- C2H4Sb4 [Cc], at 1.5 GPa: r²SCAN+D3(BJ) lowest zone-center optical phonon frequency (negative if imaginary) 55.02 cm⁻¹
- La2NiLiSn4 [Amm2]: PET-OMat-S (machine-learned potential) lowest zone-center optical phonon frequency (negative if imaginary) 21.42 cm⁻¹
- Pt<sub>2</sub>Co<sub>5</sub>Ni<sub>3</sub> [P3m1]: PET-OMat-S (machine-learned potential) lowest zone-center optical phonon frequency (negative if imaginary) 35.18 cm⁻¹
- Sr3NiO4 [R-3c]: rigid-ion Morse (force field) lowest zone-center optical phonon frequency (negative if imaginary) -36.10 cm⁻¹
- CaNa2Se2 [P-3m1]: PET-OMAD-S (machine-learned potential) lowest zone-center optical phonon frequency (negative if imaginary) 90.25 cm⁻¹
- Cr<sub>4</sub>Al [I4/m]: PET-OMat-S (machine-learned potential) lowest zone-center optical phonon frequency (negative if imaginary) 210.0 cm⁻¹
- KLuFeCl<sub>6</sub> [P312]: SevenNet-l3i5 (machine-learned potential) lowest zone-center optical phonon frequency (negative if imaginary) 40.66 cm⁻¹
- TaNiCo<sub>2</sub> [P4/mmm]: EAM (force field) lowest zone-center optical phonon frequency (negative if imaginary) 153.6 cm⁻¹
- CCl<sub>3</sub>F<sub>3</sub>Si [C2/m], P = 1 GPa: rVV10 lowest zone-center optical phonon frequency (negative if imaginary) 20.48 cm⁻¹
- Hf<sub>2</sub>Co<sub>3</sub>NiSi<sub>4</sub> [C222]: DFT (PBEsol) lowest zone-center optical phonon frequency (negative if imaginary) 98.80 cm⁻¹
- Co<sub>2</sub>PtPd [Pmmm]: DFT (PBEsol) lowest zone-center optical phonon frequency (negative if imaginary) 95.93 cm⁻¹
- Cu<sub>4</sub>FeAl<sub>5</sub> [P4/mmm]: EAM (force field) lowest zone-center optical phonon frequency (negative if imaginary) 66.98 cm⁻¹
- Mg<sub>2</sub>Hg<sub>2</sub>S<sub>3</sub>Se [Cmm2]: DFT (PBEsol) lowest zone-center optical phonon frequency (negative if imaginary) 17.58 cm⁻¹
- NaCaTlGe [F-43m]: DFT (PBEsol) lowest zone-center optical phonon frequency (negative if imaginary) 46.58 cm⁻¹
- YSn2 [P6/mmm]: DFT (PBEsol) lowest zone-center optical phonon frequency (negative if imaginary) 35.10 cm⁻¹
- C10H12N2O8S2 [P-1]: rVV10 lowest zone-center optical phonon frequency (negative if imaginary) 53.56 cm⁻¹
- Y<sub>2</sub>Cr<sub>2</sub>Si<sub>3</sub> [C2/m]: PET-OMat-S (machine-learned potential) lowest zone-center optical phonon frequency (negative if imaginary) 95.07 cm⁻¹
- ScCsSe<sub>2</sub> [R-3m]: DFT (PBEsol) lowest zone-center optical phonon frequency (negative if imaginary) 61.77 cm⁻¹
- Sc<sub>4</sub>CoCu<sub>3</sub> [P4/mmm]: MACE-MPA-0 (machine-learned potential) lowest zone-center optical phonon frequency (negative if imaginary) 65.89 cm⁻¹
- Hf<sub>2</sub>Al<sub>2</sub>C [R-3m]: r2SCAN meta-GGA lowest zone-center optical phonon frequency (negative if imaginary) 101.1 cm⁻¹
- UGeO4 [I41/amd]: DFT (PBEsol) lowest zone-center optical phonon frequency (negative if imaginary) 88.21 cm⁻¹
- Co<sub>2</sub>NiSi<sub>2</sub> [R3m]: DFT (PBEsol) lowest zone-center optical phonon frequency (negative if imaginary) 185.6 cm⁻¹
- Ga<sub>4</sub>Al<sub>3</sub>P<sub>4</sub>As<sub>3</sub> [Imm2]: DFT (PBEsol) lowest zone-center optical phonon frequency (negative if imaginary) 53.25 cm⁻¹
- TiSn<sub>4</sub>S<sub>8</sub>Se<sub>2</sub> [C2/m]: PET-OMat-S+D3(BJ) (machine-learned potential) lowest zone-center optical phonon frequency (negative if imaginary) -89.83 cm⁻¹
- Na2BaBe2F8 [R-3m]: PET-MAD-S 1.6 (machine-learned potential) lowest zone-center optical phonon frequency (negative if imaginary) -136.2 cm⁻¹
- Sc4Co2NiZn [R-3m]: MACE-MPA-0 (machine-learned potential) lowest zone-center optical phonon frequency (negative if imaginary) 91.33 cm⁻¹
- HfZrB<sub>2</sub> [P4/mmm]: r2SCAN meta-GGA lowest zone-center optical phonon frequency (negative if imaginary) 145.5 cm⁻¹
- Nb<sub>5</sub>W<sub>4</sub>Co [P4/mmm]: SevenNet-l3i5 (machine-learned potential) lowest zone-center optical phonon frequency (negative if imaginary) 41.06 cm⁻¹
- ZrAg<sub>6</sub>Al [P4/mmm]: MACE-MPA-0 (machine-learned potential) lowest zone-center optical phonon frequency (negative if imaginary) -55.68 cm⁻¹
- Ta2W3Mo2 [R-3m]: EAM (force field) lowest zone-center optical phonon frequency (negative if imaginary) 120.6 cm⁻¹
- TiFe<sub>4</sub>Ir [F-43m]: DFT (PBEsol) lowest zone-center optical phonon frequency (negative if imaginary) 119.0 cm⁻¹
- WCu<sub>8</sub> [I4/mmm]: PET-OMat-S (machine-learned potential) lowest zone-center optical phonon frequency (negative if imaginary) -63.87 cm⁻¹